DFT results

Formula, Space group, Case, Method, Remark, Result
Li2Al, Cmmm, -, hybrid DFT (HSE06), without LO-TO splitting, ω_max(Γ) 384 1/cm
Nb2V3Fe, "R-3m, rhombohedral", +3% biaxial strain parallel to (0001), SCAN, -, density of states N(E) averaged over approximately E_F ± 0.2 eV 0.792 states/eV per atom
CaCu, "R-3m, rhombohedral", -, DFT (r2SCAN), doubtful, ⟨v_F⟩ 5.367 10⁵ m/s; intraband plasma frequency ω_p (isotropic average) 4.926 eV; unscreened plasma energy in the basal plane 5.005 eV
Sn2Ge2STe2Se, "Pm, monoclinic", -, evGW0@PBEsol, -, calculated band gap 0.69 eV